| Compound | Space group | Case | Functional | Remark | Highest zone-center phonon [cm⁻¹] |
|---|---|---|---|---|---|
| 4H hexagonal Ag | - | uniaxial [11-20] strain of +2.4% | r2SCAN | without LO-TO splitting | 168 |
| SrH2SnO2BrCl | Cm | - | r2SCAN | without LO-TO splitting | 3737 |
| Sb2Ga2PAs3 | Pmm2, #25 | - | LDA | without LO-TO splitting | 316 |
| HfPt3B | Pm-3m | - | MACE-MPA-0 (machine-learned potential) | without LO-TO splitting | 503 |
| BaSr3Ni4Si4 (barium strontium nickel silicide) | I4mm, #107 | at 4 gigapascals | HSE06 | without LO-TO splitting | 339 |
| Zr-V-Sn compound ZrVSn | I4/mmm, #139 | - | PBEsol | without LO-TO splitting | 268 |
| Ag2ZnSnS4 | Pc | -0.75% biaxial strain in the (001) plane | r2SCAN | without LO-TO splitting | 354 |
| PtS2Cl6 | P-1, #2 | at 2 gigapascals | r2SCAN+D3(BJ) | without LO-TO splitting | 494 |
| InGa2Al3P6 | P-4m2 | - | PET-OMAD-S (machine-learned potential) | without LO-TO splitting | 453 |
| Rh-In compound RhIn2 | P4/mmm, #123 | lattice parameters set to CoIn2 values | PBEsol | without LO-TO splitting | 268 |
| Cu-Al compound Cu3Al | P6_3/mmc, #194 | - | PET-OMAD-S (machine-learned potential) | without LO-TO splitting | 295 |
| SrPtSeO6 | P312, #149 | lattice parameters set to SrPtWO6 values | r2SCAN+D3(BJ)-ATM | without LO-TO splitting | 682 |